[LAK ΔSCF on r2SCAN geometries] a-Ga-Zn-O (cation ratio Ga:Zn = 5:1), O atom (of a hydroxyl; neighbours Ga at 1.94 Å (which has 3 O), Ga at 2.03 Å (6 O), Zn at 2.10 Å (5 O); H at 1.019 Å; 1.02 Å from the defect) at interstitial H (charge -1; as a hydroxyl; nearest metals Zn at 2.5 Å, Ga at 2.5 Å, Ga at 2.6 Å, Ga at 2.6 Å and Ga at 2.8 Å) (remark: a learned potential made the glass; metals trap two of the electrons; without the cell's charged background, about 0.2 eV higher per unit of positive charge): XPS chemical shift ΔEb of the O 1s level relative to its mean in the defect-free film = 0.57 eV
[RPBE//r2SCAN+rVV10] otherwise clean GaP(110), reaction AsH2* → AsH* + H* (decomposition of an adsorbed fragment; the group's H moves to a surface P atom that is three or more bonds from its site, and its As atom bonds to a surface P atom that is three or more bonds from its site) at two bonded surface atoms (Ga-AsH2 and P-H), 1.25 nm² cell (remark: r2SCAN+rVV10 missed its lab check on barriers; the saddle may be that of another motion): activation energy Ea = 1.47 eV, backward energy barrier = 0.06 eV
[optB88-vdW//rev-vdW-DF2] reaction SiH3Cl* → SiH2Cl* + H* on Si-terminated tetragonal MoSi2(112) precovered with 3.6 (Cp) per nm², slab cell with a surface area of 1.65 nm² (remark: not checked against measurements; the search may have missed a lower arrangement of the layer): reaction energy E_rxn, non-interacting separate adsorbates = 0.07 eV
[rev-vdW-DF2] surface reaction CH3CH2OH_ads → CH3CHOH_ads + H_ads on Ru(0001) with 4.9 × 10¹⁴ cm⁻² of preadsorbed C2H5, slab cell with a surface area of 1.02 nm² (remark: not checked against measurements; the layer has a lower arrangement that the search missed; the search may have missed a lower arrangement of the layer): reaction energy E_rxn, non-interacting separate adsorbates = 0.27 eV
[r2SCAN+rVV10] alpha-cristobalite SiO2 (101) surface carrying 4.9 × 10¹⁴ single silanols/cm², band of the Hf-O stretch of OH bonded to Hf (mixed with the bend of OH bonded to Hf; the 3rd highest in wavenumber of 3 such; 2 modes per cell) at the reacting site before the step Hf-O-H* + TiCl4 → Hf-O-TiCl3* + HCl (earlier: HfCl4 binds at O-H and loses Cl as HCl, then H2O replaces the grafted group's Cl with OH, releasing HCl (three times)), 1.6 nm² per periodic cell (remark: not checked against measurements): integrated IR absorption intensity per cell, polarised along the surface normal = 13 km/mol
[HISS] •C≡Si3 center with Br added close to the SiO2/4H-SiC{0001} interface, interface 2 (SiO2 on the carbon face, (000-1), of 4H-SiC), 0.9 Å into the 4H-SiC (remark: one site in one model; a lower structure may be missing; its depth differs with its charge; the same calculation in HSE06 missed its lab check): ε(+1/0) − E_VBM, 4H-SiC = 0.02 eV
[HSE06 ΔSCF on r2SCAN geometries] a-In-Zn-O (cation ratio In:Zn = 1:2), In atom (with a share of the trapped electrons; neighbours O at 2.09, 2.19, 2.23 and 2.26 Å; nearest metal Zn at 2.94 Å; 1.9 Å from the defect) at an O vacancy (charge 0; the missing O was bonded to 1 In and 2 Zn; nearest metals Zn at 1.6 Å, Zn at 1.6 Å, In at 1.9 Å, Zn at 3.3 Å and Zn at 3.4 Å) (remark: not checked against measurements; a learned potential made the glass): XPS chemical shift ΔEb of the In 3d level relative to its mean in the defect-free film = 0.09 eV
[ωB97M-V//ωB97X-D3(BJ)] gas-phase reaction TiBr4 + CH3OH → Ti(CH3O)Br3 + HBr (remark: this method missed its lab check on transition metals' reaction enthalpies): Gibbs free energy of reaction at 300 °C and 1 bar = -28.7 kJ mol⁻¹, Gibbs free energy of reaction at 400 °C and 1 bar = -29.0 kJ mol⁻¹
[LAK on r2SCAN geometries] InGaZnO4 in a low-density amorphous state at 5.53 g/cm³, Ga atom (bonded to 4 O; 3.78 Å from the defect) at interstitial H (charge +1; as a hydroxyl; nearest metals Ga at 2.3 Å, Zn at 2.4 Å, Zn at 2.5 Å, Zn at 2.5 Å and Ga at 2.9 Å) (remark: such values missed their lab check; a learned potential made the glass): ⁷¹Ga quadrupole coupling constant (C_Q) = 23.9 MHz
[HSE06 ΔSCF on r2SCAN+rVV10 geometries] clean Si(111)-(2×2) adatom–rest-atom surface, surface Si atom (bonded to 3 Si, and to Al of the adsorbate; 1.1 Å below the adsorbate-free surface's top heavy atom; one of 2 alike) beside reacted AlMe2Cl (split into CH3AlCl (on Si) and CH3 (on Si)), adsorbate coverage of 0.65 per nm² (remark: its lab check passed, but had no case like this; the real surface's full reconstruction is left out; other products may be lower): EB(Si 2p3/2) (adsorbate-free surface E_vac = 0, calibrated to one experimental line) = 103.83 eV, Si 2p3/2 binding energy shift relative to the substrate peak = -0.27 eV
[binary-encounter-Bethe (BEB) theory on G0W0 levels//ωB97X-D3(BJ)] gaseous CH2FCH=CH2, name: 3-fluoropropene (remark: not checked against measurements): Maxwellian electron-impact ionization rate coefficient at Te = 2 eV = 1.3e-16 m³/s, Maxwellian electron-impact ionization rate coefficient at Te = 3 eV = 1.2e-15 m³/s, Maxwellian electron-impact ionization rate coefficient at Te = 5 eV = 8.7e-15 m³/s, Maxwellian electron-impact ionization rate coefficient at Te = 10 eV = 5.1e-14 m³/s
[PBEsol] monoclinic (P21/c) Hf0.5Zr0.5O2 with Ga on 6.25% of the cation sites and P on 6.25% of the cation sites, stress-free, one quasi-random Hf14Zr14Ga2P2O64 cell (remark: not checked against measurements): average ion-clamped dielectric constant ε∞ = 4.93
[LAK on r2SCAN geometries] a-InGaZnO (In:Ga:Zn = 1:4:1), Ga atom (bonded to 4 O at 1.79 to 1.95 Å), quenched structure 7, no defects (remark: such values missed their lab check; a learned potential made the glass): ⁷¹Ga quadrupole coupling constant (C_Q) = 25.4 MHz
[LAK on r2SCAN geometries] a-InGaZnO (In:Ga:Zn = 3:1:1), O atom (bonded to 2 In, 1 Ga and 1 Zn; 3.10 Å from the defect) at an O vacancy holding one H (charge +1; as H on metal; the missing O was bonded to 2 In and 2 Zn; nearest metals Zn at 1.7 Å, Zn at 1.8 Å, In at 2.5 Å, In at 2.7 Å and Zn at 3.6 Å) (remark: such values missed their lab check; a learned potential made the glass): ¹⁷O quadrupole coupling constant (C_Q) = 2.59 MHz
[r2SCAN] Ga2O3 (amorphous), H atom (neighbours Ga at 1.52 Å (which has 3 O); nearest O at 2.53 and 2.55 Å) at an O vacancy holding one H (charge -1; as H on metal; the missing O was bonded to 3 Ga; nearest metals Ga at 1.6 Å, Ga at 1.9 Å, Ga at 2.1 Å, Ga at 3.2 Å and Ga at 3.4 Å) (remark: such values missed their lab check, which had only other elements; a learned potential made the glass; metals trap two of the electrons): ²H quadrupole coupling C_Q (eQV_zz/h) = 0.082 MHz, asymmetry parameter of the nuclear quadrupole interaction = 0.03
[r2SCAN] a-In-Ga-O (cation ratio In:Ga = 3:1), O atom (bonded to 3 In; 3.00 Å from the defect) at an O vacancy with one H 3.7 Å away (charge -1; as H on metal; the missing O was bonded to 2 In and 1 Ga; the metals nearest to the vacant site are In at 2.0 Å, In at 2.0 Å, In at 3.4 Å, In at 3.4 Å and In at 3.5 Å) (remark: not checked against measurements; a learned potential made the glass; metals trap two of the electrons, and in HSE06 such forms are almost never as stable as charge +1; without the cell's charged background, about 0.2 eV higher per unit of positive charge; with the core hole its sign may differ): initial-state O 1s binding energy relative to the average for oxygen in the defect-free film = -0.12 eV, O 1s BE shift (initial state only, same atom, defective minus pristine) = -0.02 eV
[r2SCAN+rVV10//rev-vdW-DF2] reaction Rh(EtCp)(cod)* → Rh(cyclo[CH2CH2CHCHCH2CHCHCH])(EtCp)* + H* on Rh(211) precovered with 11.2 H per nm², 1.78 nm² cell, cod: 1,5-cyclooctadiene (remark: the same calculation in rev-vdW-DF2 missed its lab check on clean surfaces' barriers; the barrier may be too high, as the path starts above the reactants' lowest state; the slab's lower magnetic state isn't used): transition-state energy referenced to the vapour-phase reactant = -2.07 eV, ΔΔE_TS (covered − clean, each vs. gas phase) = 1.30 eV
[r2SCAN] 4H-SiC, N_C–S_C center, most stable geometry for each charge state (remark: the pair may not be bound; not checked against measurements): defect relaxation volume in charge state +2 at EF = E_VBM = 8.0 Å^3, relaxation volume in charge state +2 with the Fermi level at the conduction band minimum = 8.7 Å^3, change in formation energy per unit tensile biaxial strain in the (001) plane for charge state +2 with the Fermi level at the valence band maximum = -279 meV/%, dE_f/dε for uniaxial stress ∥ [100] (ε > 0 in tension, q = +2, EF = E_VBM, min. over orientations) = -123 meV/%, maximum strain derivative of the defect formation energy over orientations, uniaxial tension along [100], charge state +2, Fermi level at the VBM = -104 meV/%
[ωB97X-D3(BJ)] reaction of RuF5 with SiHCl3 to form Ru(SiCl3)F4 and HF in the gas phase: activation entropy at 298 K and 1 bar from separated reactants, quartet path = -166.6 J/(mol K), zero-point contribution to the activation enthalpy from separated reactants, quartet path = -4.7 kJ mol⁻¹
[r2SCAN] a-InGaZnO (In:Ga:Zn = 3:2:1), In atom (bonded to 6 O; 2.74 Å from the defect) at interstitial H (charge -1; as a hydroxyl; nearest metals In at 2.6 Å, In at 2.6 Å, Ga at 2.7 Å, In at 2.7 Å and Ga at 3.0 Å) (remark: not checked against measurements; a learned potential made the glass; it may ionize in a larger cell; metals trap two of the electrons, and in HSE06 such forms are almost never as stable as charge +1; without the cell's charged background, about 0.2 eV higher per unit of positive charge; with the core hole its sign may differ): initial-state In 1s binding energy relative to the average for indium in the defect-free film = 0.13 eV, In 1s BE shift (initial state only, same atom, defective minus pristine) = 0.08 eV
[binary-encounter-Bethe (BEB) theory on G0W0 levels//ωB97X-D3(BJ)] gaseous Rh(cod), name: (1,5-cyclooctadiene)rhodium (remark: not checked against measurements): total ionization cross section at an incident electron energy of 8 eV = 0.586 Å², total ionization cross section at an incident electron energy of 10 eV = 2.18 Å², total ionization cross section at an incident electron energy of 12 eV = 4.20 Å², total ionization cross section at an incident electron energy of 15 eV = 8.10 Å², total ionization cross section at an incident electron energy of 20 eV = 14.7 Å², total ionization cross section at an incident electron energy of 30 eV = 23.7 Å²
[r2SCAN] polar orthorhombic HfO2 doped with 3.12% Ca (cation-site basis) with both compensating (1.56%) and uncompensated (3.12%) vacancies on the O sites, relaxed lattice parameters and positions (zero stress), one Hf31CaO61 SQS, no configurational averaging (remark: not checked against measurements): tr(ε^S)/3 (static, relative) = 21.8, average ion-clamped dielectric constant ε∞ = 4.99, κ along the long axis a (static, fixed strain) = 19.4, ε22(0), electronic plus ionic, at fixed strain = 23.1, εcc(0) at fixed strain, c being the polar axis = 22.8
[r2SCAN on r2SCAN+rVV10 geometries] bare (-111) surface of monoclinic ZrO2, surface O atom (bonded to 3 Zr, and to Ga of the adsorbate; 0.6 Å below the adsorbate-free surface's top heavy atom) beside intact adsorbed GaMe3, adsorbate coverage of 0.75 per nm²: Bader effective charge of oxygen in the ground state = -1.38 e, Bader charge of O with the core hole (hole charge included) = -0.86 e
[r2SCAN+rVV10//rev-vdW-DF2] CH3CH(ads) → CH2CH(ads) + H(ads) on HfN(100) with mixed Hf/N termination (remark: the same calculation in rev-vdW-DF2 missed its lab check): activation energy (Ea) relative to the adsorbed reactant state = 0.58 eV
[B3LYP-D4/C-PCM] second intermediate in the aqueous cleavage of the Si-N bond of Si(NH2)2(OH)-NHSiH3 (a cluster model of silicon nitride) by water, 6 further explicit waters, in pure water, associative path; at this point: adduct: Si–N_LG distance (LG: leaving group) = 1.732 Å
[r2SCAN ΔSCF] a-Ga-Zn-O (cation ratio Ga:Zn = 2:1), random atom, without defects (remark: not checked against measurements; a learned potential made the glass): O 1s core-level binding energy shift relative to the O average in the defect-free film, averaged over the 4 sites bonded to 1 Ga and 3 Zn = 0.04 eV, average Zn 2p binding energy shift of 16 sites with respect to the Zn average in the defect-free film = -0.06 eV, XPS binding-energy shift of Zn 2p from the zinc average in the defect-free film (lowest value among 16 sites) = -0.30 eV, Zn 2p binding energy minus its mean over Zn atoms in the defect-free film, highest of 16 sites = 0.45 eV, Zn 2p ΔBE spread (1σ over 16 sites) = 0.21 eV
[rev-vdW-DF2] Al(CH3)3 adsorbed on Al-terminated Al3Ta(110) precovered with 5.7 I per nm², slab cell with a surface area of 1.4 nm² (remark: this method missed its lab check on clean surfaces; the layer rearranges into a higher form than its reference, and a lower one may exist; it may split as it lands): adsorption energy, with more negative values meaning stronger binding = -0.68 eV
[PBEsol on HSE06 geometries] wurtzite AlN, Hf_Al–Zn_Al center, charge +1, spin 1/2, about Cs symmetry, nucleus: Al with 4 N at 1.89 to 1.90 Å, 2.89 Å from the atom with the most spin (remark: the isotropic part lacks core polarization): a_iso(²⁷Al) = 4.06 MHz, ²⁷Al anisotropic hyperfine constant b (A∥ = a + 2b) = 0.35 MHz
[ωB97M-V//ωB97X-D3(BJ)] entrance-channel complex of the gas-phase Pt(CH3)2(CO) + CH3CH2I → Pt(C2H5)(CH3)2I(CO) oxidative addition, spin multiplicity 1 (remark: not checked against measurements): enthalpy change from the free reactants at 298 K = -78.1 kJ mol⁻¹
[r2SCAN+rVV10//rev-vdW-DF2] cleavage of Si3H8* into SiH3SiH2SiH2* + H* on a NiSi2(111) slab terminated by Si and pre-covered by 5.2 CH2CHCH2 per nm², slab cell with a surface area of 1.15 nm² (remark: the same calculation in rev-vdW-DF2 missed its lab check on clean surfaces' barriers; the surface itself rearranges; the layer has a lower arrangement that the search missed; the search may have missed a lower arrangement of the layer; the barrier may be too low, as DFT didn't follow the whole path): activation energy (Ea) relative to the adsorbed reactant state = 1.93 eV, reverse barrier referenced to the products adsorbed separately = 2.35 eV
[transition-state theory on rev-vdW-DF2//r2SCAN+rVV10] clean Ge(001)-2×1, reaction Si4H10(g) → Si2H5* + Si2H5* (dissociative adsorption; the two halves go to facing atoms of two dimer rows) at whichever two nearby dimer atoms give the lowest path (bare Ge and bare Ge), 2.56 nm² cell (remark: r2SCAN+rVV10 missed its lab check on barriers; a lower path may exist): log10 of the rate constant in s⁻¹ from the adsorbed state at 300 °C = 4.9, log10 of the rate constant in s⁻¹ from the adsorbed state at 400 °C = 6.1, log10 of the rate constant in s⁻¹ from the adsorbed state at 500 °C = 7.0
[HSE06] O vacancy with 2 N in place of 2 O beside it near the interface of orthorhombic HfO2(100) on amorphous SiO2, at a depth of 0.3 Å in orthorhombic HfO2, measured from interface 1 (remark: one site in one model; the defect moves or rebonds away from this site; includes a wider rearrangement of the stack; not checked against measurements): passivation reaction energy (negative if exothermic) exchanging atoms with N2 molecules and O2 molecules (Fermi level at mid-gap of orthorhombic HfO2) = 5.42 eV